Calculated properties

Formula & Symmetry & System & Method & Result \\
\hline
orthorhombic Zr$_{2}$CuGe$_{4}$(001) surface & Cmcm, #63 & t$_{film}$ = 5.6 Å & r²SCAN & density of states within about 0.2 eV of the Fermi level 0.489 states/eV per atom \\
TiW2Mn & F-43m & - & rMS-RPBEl & density of states within about 0.2 eV of the Fermi level 0.680 states/eV per atom; mean Fermi velocity 4.297 10⁵ m/s \\